According to r2SCAN meta-GGA, Dy2 O6 S1 (space group C2/c) has a highest phonon frequency of 1240 cm-1, a highest longitudinal phonon frequency at gamma of 1240 cm-1, a mean phonon frequency of 438 cm-1, a Debye temperature of the mean phonon frequency of 841 K, a widest phonon gap of 325 cm-1 and a zero point energy of 81.5 meV/atom. According to HSE06 + SOC, CB electrons in ordered GeTe$_{0.875}$Se$_{0.125}$ (space group R3m) has a highest power factor over relaxation time (300 K) of 16 ×10¹⁰ W/(m K² s), a highest power factor over relaxation time (600 K) of 63 ×10¹⁰ W/(m K² s) and a highest power factor over relaxation time (900 K) of 120 ×10¹⁰ W/(m K² s). According to r2SCAN meta-GGA, Ca5Ge3O11 (space group P-1) (at 300 K) has a frequency below which heat is carried in 100 nm grains (50%) of 66 cm-1 and a frequency below which heat is carried in 100 nm grains (90%) of 227 cm-1. At the r2SCAN+U level, CuFeAlO4 (space group P4122) shows a mean phonon frequency of 379 cm-1, a Debye temperature of the mean phonon frequency of 727 K, a widest phonon gap of 21 cm-1, a zero point energy of 70.5 meV/atom and an isochoric specific heat at 298 K of 0.619 J/(g K).